With BEEF-vdW on rev-vdW-DF2 geometries, we obtain for an ordered monolayer of the phosphonic acid C11H25O4P (R-PO(OH)2 → RPO3H* + H*, R = 11-hydroxyundecyl, H* on a surface anion) on pristine (101) face of TiO2 in the anatase structure (remark: not checked against measurements; a small difference, which magnifies errors; at one density or more, protons moved, so the layer isn't quite the equation's product) an incremental reaction energy per added molecule (3.45 → 5.17 nm⁻², negative if exothermic) of -1.2 eV.
With PBEsol ΔSCF on HSE06 geometries, we obtain for an Al atom (bonded to 4 O at 1.70 to 1.85 Å; 2.9 Å from the defect's centre; 3.1 Å into the amorphous Al2O3 from the interface) at an O vacancy with added H (charge +3; 1.9 Å into the amorphous Al2O3 from the interface) in a stack of all-amorphous Al2O3-on-SiO2 stack (remark: atoms' shifts narrowly missed their lab check; one small model of the interface; includes a wider rearrangement of the stack; atoms move off their sites; the passivant doesn't stay bonded at the defect; the frozen core made Al's shifts 12% off in test molecules) a core-level shift (CLS) of Al 2p from its mean binding energy inside the pristine (defect-free) amorphous Al2O3 of 0.88 eV, an Al 2p core-level shift in the initial-state approximation, relative to the average for atoms inside the amorphous Al2O3 in the absence of the defect of 0.81 eV and an Al 2p CLS, screening part (ref. mean line inside defect-free a-Al2O3) of 0.07 eV.
With HSE06 on r2SCAN geometries, we obtain for an In atom (bonded to 5 O and 1 H; to 5 O without the defect; 1.91 Å from the defect) at an O vacancy holding one H (charge -1; as H on metal; the missing O was bonded to 2 In and 2 Zn; nearest metals Zn at 1.9 Å, In at 2.0 Å, In at 2.5 Å, Zn at 2.8 Å and In at 3.5 Å) in a-InGaZnO4 (cooling rate 270 K/ps) (remark: such values missed their lab check, which had only other elements; a learned potential made the glass; metals trap two of the electrons, and in HSE06 such forms are almost never as stable as charge +1; includes a lasting rearrangement of the glass) a C_Q (e²qQ/h) of ¹¹⁵In of 244 MHz.
Calculations on a single Ru adatom on W(110) with Mn in a quarter of its top layer with r2SCAN+rVV10 (remark: this method missed its lab check on metal adatoms; the added element's arrangement is assumed) yield an adatom binding energy relative to the free atom (negative = bound) of -6.638 eV.
With LDA on r2SCAN+rVV10 geometries, we obtain for a short-circuited thin-film capacitor of (001)-oriented P4mm BaTiO3 contacted by the SrO planes of two SrRuO3(001) electrodes (17 cation planes thick, ending in TiO2, cubic perovskite SrRuO3 strained to fit the film, abrupt single-domain model, with Hf in place of all the outermost cations at its top interface) (remark: not checked against measurements; a band edge may be pinned at the Fermi level) a ferroelectric modulation of the two-interface mean electron barrier (P↑ minus P↓) of 0.06 eV.
With optB88-vdW//r2SCAN+rVV10, we obtain for the reaction [C5H9O2]* + Ru(EtCp)2 → EtCp* + [C5H9O2]Ru(EtCp) (Ru(EtCp)2 = bis(ethylcyclopentadienyl)ruthenium) at a full inhibitor layer of pivalic acid (bound by tBuCOOH + OH* → C5H9O2* + H2O; 2.8 per nm²) on amorphous SiO2 with 4.1 OH/nm² (1.45 nm² cell) (remark: not checked against measurements; from a constrained structure, not a true saddle; one patch of a glass that a learned potential made; the slab has a lower form) a transition-state energy referenced to the reactants at infinite separation of 3.52 eV and an activation barrier relative to the adsorbed state of 4.46 eV.
With rev-vdW-DF2, we obtain for the reaction CH3C(C)CH3* → CH3C(C)CH2* + H* on Ru(0001) (remark: this method missed its lab check) an energy barrier for the surface reaction from the adsorbed initial state of 0.71 eV.
With rev-vdW-DF2//r2SCAN+rVV10, we obtain for the reaction 1/2 F2(g) → F(surface) on F/Cu(111) with 27.3 F atoms nm⁻² adsorbed on the originally clean surface (0.66 nm² cell) (remark: r2SCAN+rVV10 missed its lab check; a rebuilt layer, which a real surface needn't reach; its electronic state is in doubt) a mean ΔE_rxn from zero up to this coverage of -2.46 eV and an average ΔE of reaction over the coverage range from 18.2 per nm² to the present coverage of -2.36 eV.